DFT results

r2SCAN gives HfS$_2$ (hafnium(IV) sulfide) (I4$_1$/amd, #141) a theoretical lowest direct bandgap of 1.302 eV.